DFT results

According to HISS, a vacancy of C in C [Fd-3m] (net spin 0 μB at charge +2 and 1 μB at charge +1) (remark: such values missed their lab check) has a reorganization energy in charge state +2, from the optimized geometry of charge state +1 of 0.13 eV, a Huang–Rhys factor for lattice relaxation after the charge-state change +1 → +2, evaluated in charge state +2 of 1.2, a ħΩ (charge +2, +2/+1 configuration coordinate) of 105 meV, a reorganization energy in charge state +1, from the optimized geometry of charge state +2 of 0.13 eV, a Huang–Rhys factor for lattice relaxation after the charge-state change +2 → +1, evaluated in charge state +1 of 1.2 and a ħΩ (charge +1, +2/+1 configuration coordinate) of 106 meV.
At the LDA level, wurtzite AlN with Zn on 33.3% of the cation sites and V on 16.7% of the cation sites (stress-free, one quasi-random Al24Zn16V8N48 cell, lowest unconstrained path found for polarization reversal in 48 formula units) (remark: not checked against measurements) shows an activation barrier for ferroelectric switching of 49.1 meV per formula unit.
At the PBE0-D3(BJ)//ωB97X-D3(BJ) level, the gas-phase ion-pair formation e⁻ + RuI(CO) → RuI⁻ + CO⁺ + e⁻ (remark: not checked against measurements; a ground state's spin is unsure) shows a thermodynamic threshold (T = 0 K) of 14.47 eV.
At the RPBE//rev-vdW-DF2 level, the reaction CH3N(C)CH* → CH3NC* + CH* on Ni(111) (remark: not checked against measurements) shows a reaction energy E_rxn, non-interacting separate adsorbates of -1.06 eV.